Calculated properties

tetragonal MnIr(110)/cubic CsPbBr3(100) was studied in r2SCAN+rVV10, where its minimum atom–atom distance between film and substrate equals 2.58 angstrom and its interfacial dipole shift equals 0.536 eV.
Within r2SCAN+rVV10, cubic Ti3AlN(100)/cubic BaS(100) (remark: this method failed a lab check: work of separation) is found to have a work of interfacial separation of 0.815 J/m2.
the K0.5Na0.5Ta0.5Nb0.5O3/Sr0.5Ba0.5TiO3 interface, strained to SrTiO3 (001) was studied in a dielectric-dependent hybrid + spin-orbit coupling, where its VBM of K0.5Na0.5Ta0.5Nb0.5O3 relative to Sr0.5Ba0.5TiO3 equals -0.390 eV, its computed band gap of K0.5Na0.5Ta0.5Nb0.5O3 equals 3.52 eV and its computed band gap of Sr0.5Ba0.5TiO3 equals 3.30 eV.
cubic GaAs(110)/tetragonal ZnF2(100) was studied in r2SCAN+rVV10, where its work of interfacial separation equals 0.785 J/m2, its minimum atom–atom distance between film and substrate equals 1.90 angstrom and its interfacial dipole shift equals -1.00 eV.
cubic AgCl(100) on top of tetragonal Sr2TiO4(001) was studied in r2SCAN+rVV10 with HSE06 band edges, where its VBM of AgCl relative to Sr2TiO4 equals 0.944 eV and its CBM of AgCl relative to Sr2TiO4 equals -0.231 eV.
Within r2SCAN+rVV10 with HSE06 band edges, trigonal HfS2(0001) on top of tetragonal HfSiO4(101) is found to have a VBM of HfS2 relative to HfSiO4 of -0.255 eV and a CBM of HfS2 relative to HfSiO4 of -5.70 eV.
Within r2SCAN+rVV10 with HSE06 band edges, orthorhombic GeSe(001) on top of cubic SiGe(110) is found to have a VBM of GeSe relative to SiGe of -0.305 eV and a CBM of GeSe relative to SiGe of 0.0186 eV.
Within r2SCAN+rVV10 with HSE06 band edges, tetragonal BaTe2(112) with a hexagonal Zr(10-10) overlayer (remark: this method failed a lab check: a barrier's change between two metals on one substrate) is found to have an n-type barrier height of 0.338 eV and a p-type barrier height of 0.741 eV.
Within HSE06 + spin-orbit coupling, the Ge0.25Si0.75/Sn0.125Si0.875 interface, strained to Si0.59375Ge0.40625 (001) is found to have a CBM of Sn0.125Si0.875 relative to Ge0.25Si0.75 of 0.0247 eV, a VBM of Ge0.25Si0.75 relative to Sn0.125Si0.875 of -0.153 eV, a computed band gap of Ge0.25Si0.75 of 0.927 eV and a computed band gap of Sn0.125Si0.875 of 0.799 eV.
cubic K(110)/tetragonal NiSi3P4(102) was studied in r2SCAN+rVV10, where its minimum atom–atom distance between film and substrate equals 2.97 angstrom and its interfacial dipole shift equals -2.75 eV.
tetragonal Sn(110)/cubic TaC(100), fit 2 was studied in r2SCAN+rVV10, where its work of interfacial separation equals 1.15 J/m2, its minimum atom–atom distance between film and substrate equals 2.57 angstrom and its ΔΦ (Sn relative to TaC) equals 0.917 eV.
Within r2SCAN+rVV10 with HSE06 band edges, orthorhombic InBr(110) with a cubic LaRh2(110) overlayer (remark: this method failed a lab check: a barrier's change between two metals on one substrate) is found to have an n-type barrier height of 0.903 eV and a p-type barrier height of 0.403 eV.
hexagonal AlN(0001)B with a hexagonal Er(0001) overlayer, fit 2 was studied in r2SCAN+rVV10 with HSE06 band edges (remark: this method failed a lab check: a barrier's change between two metals on one substrate; 4f levels left out), where its n-type barrier height equals 1.93 eV and its p-type barrier height equals 3.71 eV.
NaPd4Zn8 in I4/mmm was studied in r2SCAN meta-GGA (remark: the crystal is unstable), where its energy released on reaction with solid magnesium equals 0.59 eV per Mg atom.
Within r2SCAN+rVV10, rhombohedral ScBO3(10-11)/monoclinic ScNbO4(010) is found to have a work of interfacial separation of 1.35 J/m2, a minimum atom–atom distance between film and substrate of 2.00 angstrom and an interfacial dipole shift of -0.267 eV.
P4/nmm CaHBr(001) on P63/mmc GaSe(0001) was studied in r2SCAN+rVV10 with HSE06 band edges, where its VBM of CaHBr relative to GaSe equals -1.98 eV and its CBM of CaHBr relative to GaSe equals 1.38 eV.